[DFT (PBEsol)] SrPd2Ge2 (I4/mmm) (remark: doubtful: it includes the strain energy of another functional's geometry): formation enthalpy = -0.8 eV per atom
[DFT-LDA] PbSe, 2D form, two layers, turned 180°, Pb over Pb (remark: doubtful): EA = 5.6 eV
[PET-MAD-S 1.6 (machine-learned potential)] HfZrCN (P3m1), 1 + 1 superlattice: elastic Debye temperature θ_D = 537.7 K
[rev-vdW-DF2] IrO2, 2D form, two layers, turned 180°, O over a deeper O: workfunction = 6.6 eV